Computed values

Calculations on an O atom (bonded to 1 In and 2 Ga; to 2 Ga without the defect; 3.19 Å from the defect) at interstitial H (charge +1; as a hydroxyl; nearest metals Ga at 2.5 Å, In at 2.6 Å, Zn at 2.7 Å, In at 2.8 Å and Ga at 2.8 Å) in amorphous phase of In-Ga-Zn-O with 2:3:1 cation stoichiometry with DFT (r2SCAN) (remark: not checked against measurements; a learned potential made the glass; without the cell's charged background, about 0.2 eV higher per unit of positive charge; with the core hole its sign may differ) yield an initial-state O 1s binding-energy shift (relative to its element's mean in the defect-free film) of -0.03 eV and an initial-state O 1s binding-energy shift (relative to the same atom without the defect) of -0.09 eV.
With DFT (r2SCAN), we obtain for an O atom (neighbours Ga at 1.84 Å (which has 4 O), Zn at 1.87 Å (4 O), In at 2.12 Å (5 O); 3.0 Å from the defect) at interstitial H (charge -1; as H on metal; nearest metals In at 1.8 Å, In at 2.8 Å, Zn at 2.9 Å, Ga at 3.2 Å and In at 3.2 Å) in amorphous phase of In-Ga-Zn-O with 10:1:1 cation stoichiometry (remark: not checked against measurements; a learned potential made the glass; usually not the lowest form at this charge; includes a lasting rearrangement of the glass; without the cell's charged background, about 0.2 eV higher per unit of positive charge; with the core hole its sign may differ) an initial-state O 1s binding-energy shift (relative to its element's mean in the defect-free film) of -0.23 eV and an initial-state O 1s binding-energy shift (relative to the same atom without the defect) of -0.68 eV.
With DFT (r2SCAN), we obtain for an O atom (bonded to 2 Ga and 2 Zn; 3.17 Å from the defect) at an O vacancy (charge +2; the missing O was bonded to 2 In and 1 Ga; nearest metals Ga at 2.3 Å, In at 2.5 Å, Zn at 2.6 Å, In at 2.9 Å and Zn at 3.2 Å) in amorphous InGaZnO4 (cooled at 3 K/ps) (remark: not checked against measurements; a learned potential made the glass; includes a lasting rearrangement of the glass; without the cell's charged background, about 0.2 eV higher per unit of positive charge; with the core hole its sign may differ) an initial-state O 1s binding-energy shift (relative to its element's mean in the defect-free film) of 0.22 eV and an initial-state O 1s binding-energy shift (relative to the same atom without the defect) of 0.09 eV.
With DFT (r2SCAN), we obtain for an O atom (bonded to 2 Ga and 1 Zn; 3.09 Å from the defect) at interstitial H (charge -1; as H on metal; nearest metals Zn at 1.6 Å, Ga at 1.9 Å, Ga at 3.0 Å, Ga at 3.1 Å and Ga at 3.2 Å) in amorphous In-Ga-Zn oxide (In:Ga:Zn = 1:2:1) (remark: not checked against measurements; a learned potential made the glass; usually not the lowest form at this charge; without the cell's charged background, about 0.2 eV higher per unit of positive charge; with the core hole its sign may differ) an initial-state O 1s binding-energy shift (relative to its element's mean in the defect-free film) of -0.12 eV and an initial-state O 1s binding-energy shift (relative to the same atom without the defect) of 0.05 eV.
Calculations on an O atom (bonded to 3 Ga; 3.21 Å from the defect) at an O vacancy holding one H (charge +1; as H on metal; the missing O was bonded to 1 In and 2 Ga; nearest metals Ga at 1.7 Å, In at 2.1 Å, Ga at 2.3 Å, Ga at 3.2 Å and Ga at 3.4 Å) in amorphous In-Ga oxide (In:Ga = 1:5) with DFT (r2SCAN) (remark: not checked against measurements; a learned potential made the glass; without the cell's charged background, about 0.2 eV higher per unit of positive charge; with the core hole its sign may differ) yield an initial-state O 1s binding-energy shift (relative to its element's mean in the defect-free film) of 0.04 eV and an initial-state O 1s binding-energy shift (relative to the same atom without the defect) of 0.08 eV.
With DFT (r2SCAN), we obtain for an O atom (bonded to 3 Ga; 2.28 Å from the defect) at an O vacancy holding two H (charge 0; as two H on metals; the missing O was bonded to 3 Ga; nearest metals Ga at 1.9 Å, Ga at 2.3 Å, Ga at 2.7 Å, Ga at 3.0 Å and Ga at 3.3 Å) in amorphous indium gallium oxide with an atomic In:Ga ratio of 1:2 (remark: not checked against measurements; a learned potential made the glass; includes a lasting rearrangement of the glass; with the core hole its sign may differ) an initial-state O 1s binding-energy shift (relative to its element's mean in the defect-free film) of -0.34 eV and an initial-state O 1s binding-energy shift (relative to the same atom without the defect) of -0.38 eV.
With DFT (r2SCAN), we obtain for an O atom (bonded to 2 Ga and 1 Zn; 3.58 Å from the defect) at an O vacancy with one H 2.4 Å away (charge -1; as H on metal; the missing O was bonded to 1 Ga and 2 Zn; the metals nearest to the vacant site are Ga at 1.4 Å, Zn at 1.6 Å, Zn at 1.7 Å, Ga at 3.3 Å and Ga at 3.4 Å) in amorphous gallium zinc oxide with an atomic Ga:Zn ratio of 1:1 (remark: not checked against measurements; a learned potential made the glass; metals trap two of the electrons; without the cell's charged background, about 0.2 eV higher per unit of positive charge; with the core hole its sign may differ) an initial-state O 1s binding-energy shift (relative to its element's mean in the defect-free film) of -0.23 eV and an initial-state O 1s binding-energy shift (relative to the same atom without the defect) of -0.13 eV.
Calculations on an O atom (bonded to 4 In; 2.62 Å from the defect) at interstitial H (charge +1; as a hydroxyl; nearest metals In at 2.6 Å, In at 2.6 Å, In at 2.6 Å, In at 2.7 Å and In at 2.8 Å) in In2O3 with an amorphous structure with DFT (r2SCAN) (remark: not checked against measurements; a learned potential made the glass; without the cell's charged background, about 0.2 eV higher per unit of positive charge; with the core hole its sign may differ) yield an initial-state O 1s binding-energy shift (relative to its element's mean in the defect-free film) of 0.39 eV and an initial-state O 1s binding-energy shift (relative to the same atom without the defect) of 0.06 eV.
With DFT (r2SCAN), we obtain for an O atom (bonded to 1 In and 2 Ga; 2.88 Å from the defect) at an O vacancy (charge +2; the missing O was bonded to 3 Ga; nearest metals Ga at 1.9 Å, Ga at 2.1 Å, Ga at 2.4 Å, Ga at 3.3 Å and Ga at 3.3 Å) in amorphous phase of In-Ga-Zn-O with 1:3:2 cation stoichiometry (remark: not checked against measurements; a learned potential made the glass; includes a lasting rearrangement of the glass; without the cell's charged background, about 0.2 eV higher per unit of positive charge; with the core hole its sign may differ) an initial-state O 1s binding-energy shift (relative to its element's mean in the defect-free film) of 0.20 eV and an initial-state O 1s binding-energy shift (relative to the same atom without the defect) of -0.26 eV.
Calculations on an O atom (bonded to 2 In and 2 Ga; 3.96 Å from the defect) at an O vacancy holding one H (charge -1; as H on metal; the missing O was bonded to 2 In and 1 Ga; nearest metals In at 1.9 Å, In at 2.1 Å, Ga at 2.4 Å, Ga at 3.3 Å and Ga at 3.4 Å) in amorphous phase of In-Ga-Zn-O with 3:2:1 cation stoichiometry with DFT (r2SCAN) (remark: not checked against measurements; a learned potential made the glass; it may ionize in a larger cell; metals trap two of the electrons, and in HSE06 such forms are almost never as stable as charge +1; without the cell's charged background, about 0.2 eV higher per unit of positive charge; with the core hole its sign may differ) yield an initial-state O 1s binding-energy shift (relative to its element's mean in the defect-free film) of -0.16 eV and an initial-state O 1s binding-energy shift (relative to the same atom without the defect) of -0.46 eV.
With DFT (r2SCAN), we obtain for an O atom (bonded to 1 In, 1 Ga and 2 Zn; 3.72 Å from the defect) at interstitial H (charge -1; as H on metal; nearest metals Zn at 1.6 Å, In at 2.0 Å, Zn at 2.4 Å, Zn at 2.6 Å and Zn at 3.2 Å) in amorphous phase of In-Ga-Zn-O with 5:1:6 cation stoichiometry (remark: not checked against measurements; a learned potential made the glass; usually not the lowest form at this charge; includes a lasting rearrangement of the glass; without the cell's charged background, about 0.2 eV higher per unit of positive charge; with the core hole its sign may differ) an initial-state O 1s binding-energy shift (relative to its element's mean in the defect-free film) of -0.21 eV and an initial-state O 1s binding-energy shift (relative to the same atom without the defect) of -0.05 eV.
With DFT (r2SCAN), we obtain for an O atom (neighbours Ga at 1.86 Å (which has 4 O), Zn at 1.91 Å (4 O), In at 2.03 Å (5 O); 2.88 Å from the defect) at an O vacancy holding one H (charge -1; as H on metal; the missing O was bonded to 1 In, 1 Ga and 2 Zn; nearest metals In at 1.6 Å, Ga at 1.6 Å, Zn at 2.5 Å, Ga at 2.9 Å and Zn at 2.9 Å) in amorphous phase of In-Ga-Zn-O with 1:1:2 cation stoichiometry (remark: not checked against measurements; a learned potential made the glass; metals trap two of the electrons, and in HSE06 such forms are almost never as stable as charge +1; without the cell's charged background, about 0.2 eV higher per unit of positive charge; with the core hole its sign may differ) an initial-state O 1s binding-energy shift (relative to its element's mean in the defect-free film) of -0.43 eV and an initial-state O 1s binding-energy shift (relative to the same atom without the defect) of -0.60 eV.
Calculations on an O atom (bonded to 1 Ga and 3 Zn; 3.56 Å from the defect) at an O vacancy (charge 0; the missing O was bonded to 1 Ga and 3 Zn; nearest metals Ga at 1.4 Å, Zn at 1.7 Å, Zn at 2.0 Å, Zn at 2.3 Å and Zn at 3.4 Å) in amorphous gallium zinc oxide with an atomic Ga:Zn ratio of 1:5 with DFT (r2SCAN) (remark: not checked against measurements; a learned potential made the glass; with the core hole its sign may differ) yield an initial-state O 1s binding-energy shift (relative to its element's mean in the defect-free film) of -0.02 eV and an initial-state O 1s binding-energy shift (relative to the same atom without the defect) of -0.15 eV.
With DFT (r2SCAN), we obtain for an O atom (bonded to 1 In and 2 Ga; 3.46 Å from the defect) at an O vacancy holding two H (charge +2; as one H on metal and a hydroxyl; the missing O was bonded to 3 In and 1 Ga; nearest metals In at 2.0 Å, In at 2.2 Å, Ga at 2.4 Å, In at 2.8 Å and In at 3.8 Å) in amorphous indium gallium oxide with an atomic In:Ga ratio of 1:1 (remark: not checked against measurements; a learned potential made the glass; without the cell's charged background, about 0.2 eV higher per unit of positive charge; with the core hole its sign may differ) an initial-state O 1s binding-energy shift (relative to its element's mean in the defect-free film) of -0.34 eV and an initial-state O 1s binding-energy shift (relative to the same atom without the defect) of 0.12 eV.
Calculations on an O vacancy holding one H (charge -1; with two electrons trapped on metals) in Ga2O3 with an amorphous structure with DFT (r2SCAN) (remark: not checked against measurements; a learned potential made the glass; without the cell's charged background, about 0.2 eV higher per unit of positive charge; with the core hole its sign may differ; some sites aren't minima in HSE06; some sites include a lasting rearrangement of the glass) yield an initial-state O 1s binding-energy shift (averaged over the O within 4 Å of the defect, relative to the same atoms without it, mean over 27 sites) of -0.10 eV, an initial-state O 1s binding-energy shift (averaged over the O within 4 Å of the defect, relative to the same atoms without it, lowest of 27 sites) of -0.26 eV and an initial-state O 1s binding-energy shift (averaged over the O within 4 Å of the defect, relative to the same atoms without it, highest of 27 sites) of 0.27 eV.
With DFT (r2SCAN), we obtain for an O atom (bonded to 3 Ga; 2.79 Å from the defect) at an O vacancy (charge +2; the missing O was bonded to 2 Ga and 1 Zn; nearest metals Ga at 2.1 Å, Ga at 2.4 Å, Ga at 2.8 Å, Ga at 3.0 Å and Zn at 3.2 Å) in amorphous In-Ga-Zn oxide (In:Ga:Zn = 1:4:1) (remark: not checked against measurements; a learned potential made the glass; without the cell's charged background, about 0.2 eV higher per unit of positive charge; with the core hole its sign may differ) an initial-state O 1s binding-energy shift (relative to its element's mean in the defect-free film) of 0.80 eV and an initial-state O 1s binding-energy shift (relative to the same atom without the defect) of 0.50 eV.
Calculations on an O atom (bonded to 1 In, 1 Ga and 1 Zn; 3.33 Å from the defect) at an O vacancy holding one H (charge -1; as H on metal; the missing O was bonded to 2 In, 1 Ga and 1 Zn; nearest metals Zn at 2.0 Å, In at 2.2 Å, In at 2.3 Å, Ga at 2.5 Å and Ga at 3.3 Å) in amorphous phase of In-Ga-Zn-O with 4:1:1 cation stoichiometry with DFT (r2SCAN) (remark: not checked against measurements; a learned potential made the glass; it may ionize in a larger cell; metals trap two of the electrons, and in HSE06 such forms are almost never as stable as charge +1; without the cell's charged background, about 0.2 eV higher per unit of positive charge; with the core hole its sign may differ) yield an initial-state O 1s binding-energy shift (relative to its element's mean in the defect-free film) of -0.21 eV and an initial-state O 1s binding-energy shift (relative to the same atom without the defect) of -0.02 eV.
With DFT (r2SCAN), we obtain for an O atom (bonded to 3 In; to 4 In without the defect; 2.00 Å from the defect) at an O vacancy with one H 3.2 Å away (charge -1; as H on metal; the missing O was bonded to 4 In; the metals nearest to the vacant site are In at 1.8 Å, In at 1.8 Å, In at 2.4 Å, In at 3.8 Å and In at 3.8 Å) in amorphous indium gallium oxide with an atomic In:Ga ratio of 3:1 (remark: not checked against measurements; a learned potential made the glass; metals trap two of the electrons, and in HSE06 such forms are almost never as stable as charge +1; without the cell's charged background, about 0.2 eV higher per unit of positive charge; with the core hole its sign may differ) an initial-state O 1s binding-energy shift (relative to its element's mean in the defect-free film) of -0.88 eV and an initial-state O 1s binding-energy shift (relative to the same atom without the defect) of -0.80 eV.
With DFT (r2SCAN), we obtain for an O atom (bonded to 3 In; to 4 In without the defect; 1.44 Å from the defect) at an O vacancy (charge +2; the missing O was bonded to 4 In; nearest metals In at 2.2 Å, In at 2.2 Å, In at 2.4 Å, In at 2.4 Å and In at 3.0 Å) in amorphous In-Zn oxide (In:Zn = 5:1) (remark: not checked against measurements; a learned potential made the glass; without the cell's charged background, about 0.2 eV higher per unit of positive charge; with the core hole its sign may differ) an initial-state O 1s binding-energy shift (relative to its element's mean in the defect-free film) of -0.06 eV and an initial-state O 1s binding-energy shift (relative to the same atom without the defect) of -0.08 eV.
With DFT (r2SCAN), we obtain for an O atom (bonded to 3 Ga; 3.35 Å from the defect) at an O vacancy (charge +2; the missing O was bonded to 2 Ga and 1 Zn; nearest metals Zn at 2.4 Å, Ga at 2.5 Å, Ga at 2.8 Å, Ga at 2.9 Å and Zn at 3.3 Å) in amorphous gallium zinc oxide with an atomic Ga:Zn ratio of 2:1 (remark: not checked against measurements; a learned potential made the glass; without the cell's charged background, about 0.2 eV higher per unit of positive charge; with the core hole its sign may differ) an initial-state O 1s binding-energy shift (relative to its element's mean in the defect-free film) of 0.05 eV and an initial-state O 1s binding-energy shift (relative to the same atom without the defect) of 0.10 eV.
With DFT (r2SCAN), we obtain for an O atom (neighbours Ga at 1.85 Å (which has 4 O), In at 2.22 Å (6 O), In at 2.33 Å (6 O), In at 2.38 Å (6 O)) in amorphous indium gallium oxide with an atomic In:Ga ratio of 2:1 (pristine structure from quench run 7) (remark: not checked against measurements; a learned potential made the glass) an initial-state O 1s binding-energy shift (relative to its element's mean in the defect-free film) of 0.63 eV.
With DFT (r2SCAN), we obtain for an O atom (bonded to 1 Ga and 2 Zn; 3.43 Å from the defect) at interstitial H (charge +1; as a hydroxyl; nearest metals Zn at 2.4 Å, Zn at 2.5 Å, Ga at 2.6 Å, Zn at 2.7 Å and Ga at 3.4 Å) in amorphous gallium zinc oxide with an atomic Ga:Zn ratio of 1:2 (remark: not checked against measurements; a learned potential made the glass; includes a lasting rearrangement of the glass; without the cell's charged background, about 0.2 eV higher per unit of positive charge; with the core hole its sign may differ) an initial-state O 1s binding-energy shift (relative to its element's mean in the defect-free film) of 0.17 eV and an initial-state O 1s binding-energy shift (relative to the same atom without the defect) of -0.09 eV.
Calculations on an O atom (bonded to 3 In and 1 Zn; 3.17 Å from the defect) at an O vacancy holding two H (charge +2; as one H on metal and a hydroxyl; the missing O was bonded to 1 In and 2 Zn; nearest metals Zn at 1.7 Å, In at 2.1 Å, Zn at 2.5 Å, In at 3.4 Å and In at 3.5 Å) in amorphous indium zinc oxide with an atomic In:Zn ratio of 2:1 with DFT (r2SCAN) (remark: not checked against measurements; a learned potential made the glass; without the cell's charged background, about 0.2 eV higher per unit of positive charge; with the core hole its sign may differ) yield an initial-state O 1s binding-energy shift (relative to its element's mean in the defect-free film) of 0.04 eV and an initial-state O 1s binding-energy shift (relative to the same atom without the defect) of 0.17 eV.
With DFT (r2SCAN), we obtain for an O atom (bonded to 4 In; 3.31 Å from the defect) at interstitial H (charge +1; as a hydroxyl; nearest metals In at 2.6 Å, In at 2.6 Å, In at 2.8 Å, Zn at 2.9 Å and Zn at 3.1 Å) in amorphous indium zinc oxide with an atomic In:Zn ratio of 1:1 (remark: not checked against measurements; a learned potential made the glass; without the cell's charged background, about 0.2 eV higher per unit of positive charge; with the core hole its sign may differ) an initial-state O 1s binding-energy shift (relative to its element's mean in the defect-free film) of 0.12 eV and an initial-state O 1s binding-energy shift (relative to the same atom without the defect) of 0.29 eV.